Task: estimate the transition-state theory on RPBE//r²SCAN+rVV10 result for the reaction O-SiMe2(NMe2)* + O3 → O-SiMe2(NMeCH2-OOOH)* (oxidant's insertion; following O-H* + SiMe2(NMe2)2 → O-SiMe2(NMe2)* + HNMe2; the grafted Si is bonded to one O of the surface) on OH-terminated α-cristobalite SiO₂(101), 4.9 single SiOH/nm² (1.63 nm² cell) (remark: not checked against measurements; a lower path may exist; one determinant describes ozone poorly).
Answer: log10 of the reaction rate per free site in s⁻¹ from the gas at 1 Torr and 100 °C 2.8, log10 of the reaction rate per free site in s⁻¹ from the gas at 1 Torr and 200 °C 2.6, log10 of the reaction rate per free site in s⁻¹ from the gas at 1 Torr and 300 °C 2.4 and log10 of the reaction rate per free site in s⁻¹ from the gas at 1 Torr and 400 °C 2.4

Q: What does transition-state theory on rev-vdW-DF2//r²SCAN+rVV10 give for the reaction SiHCl3(g) → SiHCl2* + Cl* (dissociative adsorption) at neighbouring atoms of two dimers in one row (bare Si and bare Si) on otherwise H-covered Si(001)-2×1 (2.36 nm² cell) (remark: r2SCAN+rVV10 missed its lab check on barriers)?
A: The log10 of the reaction rate per free site in s⁻¹ from the gas at 1 Torr and 400 °C is 2.8, the log10 of the reaction rate per free site in s⁻¹ from the gas at 1 Torr and 600 °C is 2.6, the log10 of the reaction rate per free site in s⁻¹ from the gas at 1 Torr and 800 °C is 2.5, the log10 of the reaction rate per free site in s⁻¹ from the gas at 1 Torr and 1000 °C is 2.4, the log10 k_ads→TS (k in s⁻¹) at 400 °C is 11.0 and the log10 k_ads→TS (k in s⁻¹) at 600 °C is 11.3.

Q: What does transition-state theory on RPBE//r²SCAN+rVV10 give for the reaction Ge-H* + SiCl4 → Ge-SiCl3* + HCl (ligand exchange on a hydrogen-ended surface) on H-terminated Ge(100)-(2×1) with one H per dimer atom (1.28 nm² cell) (remark: not checked against measurements)?
A: The log10 of the reaction rate per free site in s⁻¹ from the gas at 1 Torr and 100 °C is -30.1, the log10 of the reaction rate per free site in s⁻¹ from the gas at 1 Torr and 200 °C is -23.2, the log10 of the reaction rate per free site in s⁻¹ from the gas at 1 Torr and 300 °C is -18.7 and the log10 of the reaction rate per free site in s⁻¹ from the gas at 1 Torr and 400 °C is -15.5.

Q: What does transition-state theory on RPBE//r²SCAN+rVV10 give for the etch step H2O2(g) → H2O (near the surface, with no covalent bond to it) + O (on its neighbour Si and the site's own Ge), with the surface's Si-Ge (the named bond) parted (the first reaction of H2O2 near the Ge-Si dimer bond of (*Ge)2(*SiH)GeH) on Si0.5Ge0.5(100)-(2×1), with one H on each dimer atom (1.22 nm² cell) (remark: r2SCAN+rVV10 missed its lab check on barriers; another bond may react more easily; one random arrangement of the alloy)?
A: The log10 of the reaction rate per free site (s⁻¹) from the gas at 1 Torr and 25 °C is -11.1, the log10 of the reaction rate per free site (s⁻¹) from the gas at 1 Torr and 250 °C is -5.3 and the log10 of the reaction rate per free site (s⁻¹) from the gas at 1 Torr and 600 °C is -2.0.